Computed values

formula & space group & system & method & remark & WF [eV] \\
\hline
(100) monoclinic Zr2Pt2Ga surface & #15 & d_slab = 4.4 Å & r²SCAN+SOC & - & 3.62 \\
(110) cubic MgRh2In surface & #225 & d_slab = 8.9 Å & HSE06 & doubtful & 4.27 \\
(0001) hexagonal Nb3Se4 surface & #176 & d_slab = 5.1 Å & MS0 & - & 4.35 \\
tin arsenide (SnAs) & - & thin film exposing the (10-10) face, thickness t ≈ 10 Å & LDA & - & 4.98 \\
(100) TiAl3-type VPd3 surface & - & d_slab = 3.8 Å & PBEsol+SOC & not the ground state & 4.97 \\
(110) monoclinic Mg2Zn3Al2 surface & #12 & d_slab = 11.1 Å & r²SCAN+D4 & - & 3.63 \\
(110) tetragonal Au4Ag4Sn surface & #139 & d_slab = 12.6 Å & PBEsol & - & 4.71 \\
Ti5Pd3 & P4/mmm & (110) surface, 6.1 Å film & r2SCAN & - & 4.01 \\
(010) orthorhombic ErNiC2 surface & #38 & d_slab = 4.5 Å & PBEsol & - & 3.74 \\
(010) monoclinic In2AlF6 surface & #12 & d_slab = 10.8 Å & LDA & doubtful & 6.09 \\
(110) monoclinic La8Ag2Al surface & #12 & d_slab = 9.8 Å & HISS & - & 2.70 \\
(001) triclinic Ni2SeTe2 surface & #2 & d_slab = 5.0 Å & PBEsol & - & 4.83 \\
(10-10) hexagonal Hf2Mn3Ga surface & #194 & d_slab = 4.2 Å & HSE06 & - & 4.18 \\
(001) tetragonal Sc8Ta surface & #139 & d_slab = 4.5 Å & SOGGA & - & 3.07 \\
(101) tetragonal ordered Hf0.8Ti0.2Zn surface & #123 & d_slab = 6.3 Å & PBEsol & - & 4.21 \\
(100) tetragonal Mg4Rh3Cu surface & #139 & d_slab = 6.6 Å & r²SCAN+rVV10 & - & 4.38 \\
BaLaAu4 & I-4m2 & (100) surface, 8.4 Å film & r2SCAN & - & 3.07 \\
VRu4Ge3 & I4/mmm & (100) surface, 8.4 Å film & HSE06 & doubtful & 4.71 \\
(010) orthorhombic La2InGe surface & #38 & d_slab = 13.9 Å & r²SCAN+SOC & - & 3.15 \\
(10-10) hexagonal CaSb surface & #194 & d_slab = 4.1 Å & PBEsol+D3(BJ) & doubtful & 2.94 \\
Ba3Cu2O6 & I4/mmm & (101) surface, 3.8 Å film & optPBE-vdW & - & 4.36 \\
(010) orthorhombic La3In2 surface & #71 & d_slab = 3.7 Å & r2SCAN & - & 3.87 \\
CoPt8 & I4/mmm & (110) surface, 17.5 Å film & HSE06 & doubtful: the cells may be in different spin or electronic states, so their differences needn't come from the stated change & 5.58 \\
(100) monoclinic Y5SiSe5 surface & #12 & d_slab = 18.2 Å & r2SCAN & - & 3.29 \\
(110) tetragonal Zr4AgZn surface & #123 & d_slab = 4.6 Å & r2SCAN & - & 3.97 \\
(0001) trigonal Mg2ScPd2 surface & #164 & d_slab = 11.0 Å & r²SCAN+SOC & - & 3.43 \\
(101) tetragonal U2N2Te surface & #139 & d_slab = 11.0 Å & r2SCAN & - & 2.43 \\
La2SnO & - & thin film exposing the (001) face, thickness ≈ 9 Å, indices referred to the ordered cell, Lu substituted for the outermost La & optB88-vdW & - & 3.66 \\
TiSiSb & P4/nmm & (100) surface, 10.8 Å film & LDA & - & 4.53 \\
(110) tetragonal Ti2FeCoSb2 surface & #122 & d_slab = 4.1 Å & GAM & doubtful & 3.82 \\
Ag5Al3 & - & thin film exposing the (100) face, ~9 Å slab cut parallel to {103} of the tetragonal parent structure, with Pd occupying the outermost Ag sites & HSE06 & - & 4.50 \\
(001) tetragonal Ti4MoC4 surface & #87 & d_slab = 6.5 Å & PBEsol & - & 4.14 \\